Simulation summary

ordered SnSe1.5S0.5 (space group C2, #5); DFT (PBEsol); hole conductivity effective mass (directional harmonic mean) 0.369 m₀; Voigt–Reuss–Hill shear modulus 7.65 GPa; VRH Young's modulus 19.27 GPa; highest zone-center phonon frequency of the computed cell 320.7 cm-1; mixing energy relative to SnSe2 and SnS2 in the I-42d structure 1.272 meV per atom; polycrystalline Poisson's ratio ν (Hill average) 0.259
Al2Cu2S2TeSe (space group Cm); r2SCAN+SOC (remark: doubtful); hole conductivity effective mass (directional harmonic mean) 0.396 m₀
YSr2SbO6 (space group C2/m, #12); DFT (PBEsol) (remark: doubtful); hole conductivity effective mass (directional harmonic mean) 2.264 m₀
HgK2SiS3Se (space group Cm, #8); PBEsol+D3 (remark: doubtful); hole conductivity effective mass (directional harmonic mean) 1.320 m₀
Rb2Sb2STe3 (space group P1); DFT (PBEsol); hole conductivity effective mass (directional harmonic mean) 1.596 m₀; Voigt–Reuss–Hill shear modulus 5.37 GPa; VRH Young's modulus 14.05 GPa; highest zone-center phonon frequency of the computed cell 326.8 cm-1; polycrystalline Poisson's ratio ν (Hill average) 0.307; vL (polycrystal) 2.080 km/s
HfIn4O8 (space group C2/m, #12); DFT-LDA (remark: doubtful); hole conductivity effective mass (directional harmonic mean) 4.141 m₀
Pb3Mg2S4Se (space group R3m, #160); r2SCAN+SOC; hole conductivity effective mass (directional harmonic mean) 0.698 m₀
Ga2Al2As3Bi (space group Fmm2, #42); DFT (PBEsol) (remark: doubtful: the gap is so narrow that the bands may be inverted); hole conductivity effective mass (directional harmonic mean) 0.074 m₀
AlIn4P4As (space group Imm2, #44); r2SCAN meta-GGA; hole conductivity effective mass (directional harmonic mean) 0.196 m₀
Al2BAs2Sb (space group Imm2, #44); DFT-LDA; hole conductivity effective mass (directional harmonic mean) 0.221 m₀
Mg2NaCsSbAs (space group Imm2, #44); r2SCAN meta-GGA; hole conductivity effective mass (directional harmonic mean) 0.580 m₀; highest zone-center phonon frequency of the computed cell 329.2 cm-1; mixing energy relative to CsNaMg2Sb2 and CsNaMg2As2 in the P4mm structure 6.742 meV per atom
PbCd6Te7 (space group R3m, #160); vdW-DF-cx; hole conductivity effective mass (directional harmonic mean) 0.313 m₀
BiSbNb2O8 (space group Cm); MGGAC (remark: doubtful); hole conductivity effective mass (directional harmonic mean) 2.606 m₀
InK2Cl5 (space group C2, #5); r2SCAN+D4; hole conductivity effective mass (directional harmonic mean) 4.141 m₀
LiNaS (space group P4_2/mmc, #131); TPSS (remark: doubtful); hole conductivity effective mass (directional harmonic mean) 0.921 m₀
Cu2C4N2H4IBr (space group P1); r2SCAN+D3(BJ) (remark: doubtful); hole conductivity effective mass (directional harmonic mean) 1.218 m₀
Zn3MgS2Te2 (space group R3m, #160); v2-sregTM; hole conductivity effective mass (directional harmonic mean) 0.342 m₀
Tl2RbKO2 (space group Cm, #8); r2SCAN+D3(BJ)-ATM; hole conductivity effective mass (directional harmonic mean) 1.650 m₀
Cu2MgTiS2Se2 (space group Fmm2); r2SCAN+rVV10; hole conductivity effective mass (directional harmonic mean) 0.942 m₀
TlMgLiF4 (space group I4mm, #107); mBEEF; hole conductivity effective mass (directional harmonic mean) 1.569 m₀
HgZnCuBSe4 (space group I-4, #82); AM05+U; hole conductivity effective mass (directional harmonic mean) 0.315 m₀
AlB2N2P (space group I-4m2, #119); DFT (PBEsol); hole conductivity effective mass (directional harmonic mean) 0.369 m₀; Voigt–Reuss–Hill shear modulus 165.7 GPa; VRH Young's modulus 396.2 GPa; C11 469.8 GPa; C12 33.88 GPa
Ba2Sr2Bi2O (space group I4/mmm); AM05; hole conductivity effective mass (directional harmonic mean) 0.191 m₀; highest zone-center phonon frequency of the computed cell 203.7 cm-1
ordered In0.25Al0.75N (space group Pm, #6); GLLB-SC; hole conductivity effective mass (directional harmonic mean) 0.916 m₀